Q: What does harmonic transition-state theory on rev-vdW-DF2 give for RuO3(ads) → RuO2(ads) + O(ads) on Ru(0001) at an I precoverage of 5.9 nm⁻² (1.02 nm² cell) (remark: this method missed its lab check on clean surfaces' barriers; the saddle has no imaginary mode on a rigid slab)?
A: The 200 °C forward rate constant, log10(k/s⁻¹) is 11.4, the 300 °C forward rate constant, log10(k/s⁻¹) is 11.6, the 400 °C forward rate constant, log10(k/s⁻¹) is 11.7 and the 300 °C reverse rate constant per site at unit coverages, log10(k/s⁻¹) is 2.5.

Q: What does hybrid DFT (HSE06) give for calcium- and zirconium-codoped wurtzite GaN, with 25% and 25% of cation sites occupied, respectively (stress-free, one quasi-random Ga24Ca12Zr12N48 cell) (remark: the same calculation in r2SCAN+rVV10 missed its lab check)?
A: The high-frequency dielectric constant perpendicular to the c axis is 5.51 and the ε∞ (E ∥ c) is 5.62.

Task: estimate the DFT (LDA) result for perovskite CaTiO3 with 1 La for Ca and 1 Ga for Ti in 8 formula units (one quasi-random cell, stress-free, space group P1, pseudocubic axes a ≤ b ≤ c, single domain at 0 K and fixed strain) (remark: the same calculation in r2SCAN+rVV10 missed its lab check; the cell is polar, so this may be a frozen ferroelectric's response; r2SCAN+rVV10 overestimates undoped CaTiO3's permittivity).
Answer: ΔD/(ε_0 ΔE) along c between E = ±1 MV/cm 101, electric polarisation induced by a 1 MV/cm field in the less polarisable sense of the c axis 8.26 μC cm⁻², U_stored (1 MV/cm, E ∥ c, stiffer polarity) 3.75 J/cm³, induced dipole moment per unit volume at 1 MV/cm along +c or −c, whichever is dielectrically softer 9.45 μC cm⁻² and stored energy density W at E = 1 MV/cm (E ∥ c, softer sense) 4.28 J/cm³

Q: What does ωB97M-V//ωB97X-D3(BJ) give for gaseous HfCp2Me2 (name: bis(cyclopentadienyl)dimethylhafnium) (remark: not checked against measurements; an electronic state is unsure)?
A: The vertical ionization potential is 8.58 eV.

Q: What does DFT (r2SCAN) give for an O atom (bonded to 2 Ga and 1 Zn; 2.82 Å from the defect) at an O vacancy holding one H (charge -1; as H on metal; the missing O was bonded to 3 Ga; nearest metals Ga at 1.8 Å, Ga at 2.4 Å, Ga at 2.5 Å, Ga at 2.6 Å and Zn at 3.0 Å) in amorphous Ga-Zn-O with Ga:Zn = 2:1 (remark: not checked against measurements; a learned potential made the glass; metals trap two of the electrons, and in HSE06 such forms are almost never as stable as charge +1; without the cell's charged background, about 0.2 eV higher per unit of positive charge; with the core hole its sign may differ)?
A: The initial-state O 1s core-level shift (CLS) from the mean O binding energy in the defect-free film is -0.52 eV and the initial-state chemical shift of the O 1s XPS binding energy from the same atom's defect-free value is -0.05 eV.

Task: estimate the DFT-PBEsol result for B3-type AlN with cation-site occupancies of 8.33% Zn and 8.33% Zr (stress-free, one quasi-random Al40Zn4Zr4N48 cell) (remark: not checked against measurements).
Answer: energy relative to the wurtzite phase 36.1 meV per formula unit

Q: What does r2SCAN+rVV10 give for Cl-substituted β-Si3N4(10-10) (0.8 N nm⁻² removed from the bare surface, 3 Cl added per N removed) (1.32 nm² cell) (remark: a rebuilt layer, which a real surface needn't reach; from a provisional projection)?
A: The pre-modification mean ICOHP of the back bonds to N that survive, at surface Si that becomes bonded to 1 added Cl is -9.75 eV and the bond-averaged ICOHP for intact back bonds from surface Si with 1 added Cl to neighboring N, after modification is -7.98 eV.

Q: What does r2SCAN+rVV10 give for a freestanding HfO2 membrane with (111) faces and 5 cation layers, derived from the polar oIII polymorph (Pca2_1) (polar axis c, with 2 H2O taken up on each face and 1 × (H⁺ taken off on the positive face and H⁺ added on the negative face) per 45 Å² cell) (remark: not checked against measurements)?
A: The polar displacement at the film center normalized to the bulk value (along the bulk polar direction) is 103 %, the magnitude of the in-plane relative cation–anion displacement in the middle of the slab is 0.236 Å and the cation off-centring towards the positive face, measured relative to the anions at the film centre is 0.180 Å.

Task: estimate the transition-state theory on HSE06-D3(BJ)//r2SCAN+rVV10 result for the reaction Zn (adatom) + In (top layer) → Zn (top layer) + In (adatom) (an adatom's exchange into the top layer) on clean InN(11-20) (1.40 nm² cell) (remark: not checked against measurements).
Answer: log k (base 10, s⁻¹), 400 °C 2.7, log k (base 10, s⁻¹), 550 °C 4.5 and log k (base 10, s⁻¹), 700 °C 5.7

Task: estimate the PBEsol ΔSCF on r2SCAN+rVV10 geometries result for an O atom (bonded to Mo, and to Ti of the surface; accepting an H bond from O) of intact adsorbed MoOCl4 on TiN(111) covered by 2/3 ML O + 1/3 ML OH, both on the N sites that continue the bulk lattice (coverage 1.08 per nm²) (remark: not checked against measurements; an idealized termination; a bond of the surface opens).
Answer: O 1s binding energy shift relative to O bonded to Mo in gas-phase MoOCl4 (work function of the adsorbate-free surface added) -5.14 eV

Q: What does DFT (r2SCAN) give for Cl at the coincidence interface of Cu(111) with Si-terminated 3C-SiC(111) (substituting for Cu 0.7 Å from the interface plane, one solute atom per 0.72 nm², matched at 13:9 surface cells, rotated by 13.9°, SiC strained by -1.4% and -1.4%) (remark: not checked against measurements; an idealized interface, with no sites tried inside the SiC; the solute relaxes over 1 Å off that site)?
A: The energy change on moving the solute from a substitutional site in bulk Cu to the segregation site is -0.74 eV.

Task: estimate the scalar-relativistic MP2 result for the Cl–Co pair (neutral atoms, isolated) (lowest electronic state found, spin-unrestricted) (remark: unlike r2SCAN's).
Answer: difference between the numbers of majority- and minority-spin electrons at 0.3 Å 0.00

Task: estimate the r2SCAN+rVV10 result for a 5-atom palladium nucleus on the clean α-Al2O3(0001) surface (unreacted with the surface) (remark: this method missed its lab check; the flat form isn't level).
Answer: energy of the heaped or upright form less the flat-lying form -0.03 eV

Task: estimate the hybrid DFT (HSE06) result for an oxygen–silicon divacancy (V(O)–V(Si)) in quartz (silica) [P3221] (charge +1, spin 1/2, about C1 symmetry, nucleus: Si with 4 O at 1.57 to 1.90 Å, 1.9 Å from the atom with the most spin) (remark: this charge is never the stable one; the isotropic part lacks core polarization).
Answer: weakest principal silicon-29 hyperfine coupling 8.86 MHz, ²⁹Si hyperfine parameter A_2 (principal values ordered by magnitude) 11.8 MHz and ²⁹Si HF tensor principal value A_ii (largest in magnitude) 12.2 MHz

Q: What does HSE06//r2SCAN+rVV10 give for the reaction O(surface) + F2(g) → 2 F(surface) + 1/2 O2(g) on initially clean α-MoO3(010) surface with 7.0 O atoms per nm² each replaced by 2 F (1.29 nm² cell) (remark: not checked against measurements; a rebuilt layer, which a real surface needn't reach; the slab may be too thin)?
A: The coverage-averaged reaction energy, 0 → this coverage is -3.64 eV.

Task: estimate the DFT (r2SCAN) result for C in the Mo Σ17 (530)[001] symmetric tilt GB (bcc) (most stable site, one solute atom per 0.87 nm²).
Answer: solute-to-nearest-Mo distance for the C solute 2.13 Å, Bader charge of the carbon solute -1.47 e and V_Voronoi of the C solute 10.5 Å^3

Q: What does a mean-field microkinetic model on rev-vdW-DF2 (worse than guessing on published processes) give for thermal ALD of rhodium films on Rh(111) from Rh(CH2CHCH2)(CO)2, with N2H4 as the second reactant (doses: 10 Pa for 2 s then 100 Pa for 10 s, with 5 s purges) (remark: this model missed its lab check; the model has no sink for the precursor's carbon, so any that stays limits growth; no sign that the precursor is stable; rests on which adsorbates are assumed to crowd each other; the precursor may go on decomposing, so the real window may end far lower; the film may be impure; near this end, growth that counts as self-limited may still rise with the dose)?
A: The maximum ALD window temperature in a 50–400 °C scan is 250 °C.

Q: What does scalar-relativistic r2SCAN give for the Na–Sr pair (neutral atoms, isolated) (lowest electronic state found, spin-unrestricted)?
A: The difference between the numbers of majority- and minority-spin electrons at 3 Å is 1, the difference between the numbers of majority- and minority-spin electrons at 3.25 Å is 1 and the difference between the numbers of majority- and minority-spin electrons at 3.5 Å is 1.

Q: What does DFT (r2SCAN) give for a Zn atom (neighbours O at 1.92, 1.96 and 1.98 Å; nearest metal Zn at 2.74 Å; 1.99 Å from the defect) with the most spin in its sphere at an O vacancy (charge +1; the missing O was bonded to 4 Zn; nearest metals Zn at 2.0 Å, Zn at 2.1 Å, Zn at 2.2 Å, Zn at 3.2 Å and Zn at 3.3 Å) in amorphous mixed oxide of indium, gallium and zinc in the atomic proportions 1:1:4 (remark: a learned potential made the glass; this form is never the stable one in HSE06)?
A: The atomic s spin population ρ_s in the PAW sphere is 0.051 electrons, the α minus β p-electron population in the atom's PAW sphere is 0.054 electrons and the d-projected spin population within the atomic PAW sphere is 0.003 electrons.

Q: What does scalar-relativistic PBE0 give for the C–Sn pair (neutral atoms, isolated) (lowest electronic state found, relative to the separate atoms) (remark: not checked against measurements)?
A: The two-body interaction energy at 1 Å separation is 48.98 eV, the two-body interaction energy at 1.1 Å separation is 30.58 eV, the two-body interaction energy at 1.2 Å separation is 18.53 eV, the two-body interaction energy at 1.3 Å separation is 10.54 eV, the two-body interaction energy at 1.4 Å separation is 5.295 eV and the two-body interaction energy at 1.5 Å separation is 1.952 eV.

Q: What does DFT (LDA) give for wurtzite Al0.67Sc0.33N in which Ti replaces 4.17% of the cations and C replaces 4.17% of the anions (stress-free, one quasi-random Al30Sc16Ti2C2N46 cell, lowest unconstrained path found for polarization reversal in 48 formula units) (remark: not checked against measurements)?
A: The energy barrier to polarisation reversal, ΔE_b is 29.6 meV per formula unit.

Task: estimate the scalar-relativistic LDA result for the Ar–Kr pair (neutral atoms, isolated) (lowest electronic state found, relative to the separate atoms) (remark: the same calculation in r2SCAN missed its lab check on noble gases' repulsion below 80 eV).
Answer: two-body interaction energy at 1.1 Å separation 91.04 eV, two-body interaction energy at 1.2 Å separation 62.96 eV, two-body interaction energy at 1.3 Å separation 45.28 eV, two-body interaction energy at 1.4 Å separation 33.92 eV, two-body interaction energy at 1.5 Å separation 25.54 eV and two-body interaction energy at 1.6 Å separation 18.97 eV

Task: estimate the r2SCAN+rVV10 result for monoclinic (P21/c) Hf0.5Zr0.5O2 with Ca on 6.25% of the cation sites and compensating vacancies on 3.12% of the O sites (stress-free, one quasi-random Hf15Zr15Ca2O62 cell).
Answer: Ca effective coordination number 5.8, mean bond distance of Ca to its bonded neighbours 2.277 Å, Hf effective coordination number 6.6, mean bond distance of Hf to its bonded neighbours 2.122 Å, Zr effective coordination number 6.5 and mean bond distance of Zr to its bonded neighbours 2.134 Å

Q: What does r2SCAN+rVV10//rev-vdW-DF2 give for the surface reaction Ta(CH3)* + H* → Ta* + CH4* on the Al-terminated Al3Ta(110) surface (remark: this method puts whole depositions too far uphill)?
A: The reaction energy at infinite separation of the adsorbed species is 0.06 eV.

Task: estimate the RPBE//r2SCAN+rVV10 result for the reaction Al* + 3 F* + 2 HCOOH(g) → Al vacancy + AlF(HCOO)2(g) + 2 HF(g) at a top Al atom (originally bonded to 5 F) on amorphous AlF3 (1.39 nm² cell) (remark: r2SCAN+rVV10 missed its lab check on which materials etch; one site of one small amorphous model).
Answer: ΔE_overall per atom removed 2.54 eV

Q: What does r2SCAN+rVV10 give for wurtzite AlN with La on 33.3% of the cation sites ((0001) film at +2% biaxial strain, one quasi-random Al32La16N48 cell)?
A: The density (ρ) is 4.765 g/cc, the effective polar phonon frequency perpendicular to c is 388 1/cm and the effective polar phonon frequency along c is 365 1/cm.

Task: estimate the scalar-relativistic Hartree-Fock result for an isolated pair of neutral S and Mn atoms (lowest electronic state found, relative to the separate atoms) (remark: not checked against measurements).
Answer: two-body interaction energy at 0.5 Å separation 822.0 eV, two-body interaction energy at 0.6 Å separation 482.4 eV, two-body interaction energy at 0.7 Å separation 291.8 eV, two-body interaction energy at 0.8 Å separation 173.4 eV, two-body interaction energy at 0.9 Å separation 106.8 eV and two-body interaction energy at 1 Å separation 68.63 eV

Task: estimate the r2SCAN+rVV10 result for wurtzite-structure ZnO ((0001) film at +1% biaxial strain).
Answer: density (ρ) 5.720 g/cc, effective polar phonon frequency perpendicular to c 399 1/cm and effective polar phonon frequency along c 370 1/cm

Task: estimate the rev-vdW-DF2 result for adsorbed NC(O)O on Cu(111) (remark: this method missed its lab check).
Answer: formation energy with NH3(g), CH4(g), H2O(g) and H2(g) as reference species 3.71 eV

Q: What does rev-vdW-DF2//r2SCAN+rVV10 give for the reaction Ga(CH3)3(g) → Ga(CH3)2* + CH3* (dissociative adsorption) at two bonded surface atoms (bare Ge and bare Ge) on otherwise H-covered Ge(110) (1.36 nm² cell) (remark: not checked against measurements)?
A: The adsorption energy of the reactant before it reacts (negative values mean binding) is -0.51 eV and the ΔE_rxn from the separated reactants to the product is -1.70 eV.

Task: estimate the ωB97M-V without VV10//ωB97X-D3(BJ) result for gaseous PdO (name: palladium monoxide).
Answer: total dipole moment 4.31 D

Q: What does r2SCAN+rVV10 give for the reaction Si-Si + HF → Si-F + H-Si of one molecule with one Si-Si bond in amorphous Si44O66 (SiOₓ, x = 1.5) (at one 2.33 Å bond picked as typical, with the attacked Si bonded to 1 O and 3 Si, and the leaving Si to 3 O and 1 Si at angles of 105°, 110° and 115° to the bond, at the transition state) (remark: the glass is a bond-switching model; other bonds change too)?
A: The Bader effective charge of the Si being attacked is 1.05 e, the net Bader charge on the departing Si is 2.90 e, the Bader charge of the molecule-derived F is -0.73 e and the Bader charge of the transferred hydrogen is -0.43 e.